First-principles data

MnCd₆ [Cmcm, No. 63] by r2SCAN → net magnetic moment μ 0.55 μB/atom
CrAsTe (100) [Pca2₁, No. 29], 9.4 Å thick layer by HSE12 → net magnetic moment μ 1.00 μB/atom
Ta₂MnCuPt₁₂ [I4/mmm, No. 139] by BEEF-vdW → net magnetic moment μ 0.29 μB/atom
GeTiTe3 [R-3], sheet, 1 layer by rVV10 → net magnetic moment μ 0.07 μB/atom
Zr₂VSe₆ [R3̄, No. 148], isolated sheet, 1 ML by HISS → net magnetic moment μ 0.11 μB/atom
CsCrTe₂ [C2/m, No. 12] by PBEsol → net magnetic moment μ 0.75 μB/atom
NiGeO3 [R-3], (0001) surface, 18.2 Å film by vdW-DF-cx → net magnetic moment μ 0.40 μB/atom
Ti₃RuZn₂, (101)-oriented film, approximately 9 Å thick, {310} in cubic notation, with zirconium replacing the outermost titanium by r2SCAN → net magnetic moment μ 0.15 μB/atom
Hf₆MnAs₂ [P6̄2m, No. 189] by MS-B86bl → net magnetic moment μ 0.17 μB/atom
IrNiPd₄ [Amm2, No. 38] by MS-PBEl → net magnetic moment μ 0.37 μB/atom
Ru₃Ir₃Co (112̄0) [R3m, No. 160], 6.7 Å thick layer by r2SCAN (remark: doubtful) → net magnetic moment μ 0.31 μB/atom
SrMnSi, (100) film, about 10 Å thick (on the ordered crystal's own axes), with La for the outermost Sr by PBEsol (remark: doubtful) → net magnetic moment μ 0.34 μB/atom
Cr₂GaC (112̄0) [R3̄m, No. 166], 4.3 Å thick layer by r2SCAN → net magnetic moment μ 0.84 μB/atom
Tl₂ReCl₆ [Fm3̄m, No. 225] by PBEsol (remark: not the ground state) → net magnetic moment μ 0.33 μB/atom
CuAgIrBr₆ [R3, No. 146] by r²SCAN+D3(BJ) → net magnetic moment μ 0.11 μB/atom
Rh₂Ni₃, (0001)-oriented film, approximately 10 Å thick, {111} in cubic notation, with copper replacing the outermost nickel by HISS → net magnetic moment μ 0.33 μB/atom
L12 MnPd₃ (111), 11.1 Å thick layer by HISS → net magnetic moment μ 1.36 μB/atom
HfCrSi (100) [Pnma, No. 62], 13.3 Å thick layer by BLYP → net magnetic moment μ 0.27 μB/atom
Li2NiO2, (0001) film, about 10 Å thick by r2SCAN → net magnetic moment μ 0.40 μB/atom
YFeF₆ [C2/m, No. 12], isolated sheet, 2-layer by r²SCAN+rVV10 → net magnetic moment μ 0.62 μB/atom
MnIr₂Al₄ (0001) [R3̄m, No. 166], 13.4 Å thick layer by PBEsol+SOC → net magnetic moment μ 0.45 μB/atom
FeCo₄Ge, (100)-oriented film, thickness ≈ 15 Å, indices referred to the ordered cell by HSE06 → net magnetic moment μ 1.74 μB/atom
Ba₃Fe₂SnO₉ [P3̄m1, No. 164] by LDA → net magnetic moment μ 0.52 μB/atom
CoPdMnNi [C2/m, No. 12] by r2SCAN → net magnetic moment μ 1.60 μB/atom
RuCoNi₂ (112̄0) [R3̄m, No. 166], 7.6 Å thick layer by PBEsol → net magnetic moment μ 0.72 μB/atom
Hf₃VSe₆Te₂ [Pm, No. 6] by r2SCAN → net magnetic moment μ 0.11 μB/atom
Co4Cu3PtNi6 [P1] by HSE06 → net magnetic moment μ 0.95 μB/atom
MgCr₅Se₈ [F4̄3m, No. 216] by TPSS → net magnetic moment μ 1.14 μB/atom
Ta₂TiO₆ (001) [P4₂/mnm, No. 136], 8.9 Å thick layer by r2SCAN → net magnetic moment μ 0.00 μB/atom
TmFe₂Si₂ [I4/mmm, No. 139] by r2SCAN → net magnetic moment μ 0.82 μB/atom
LaCrS₃ [Pnma, No. 62] by PBEsol+U → net magnetic moment μ 0.60 μB/atom
Co₅Si (101) [P4/mmm, No. 123], 5.0 Å thick layer by HSE06 → net magnetic moment μ 1.51 μB/atom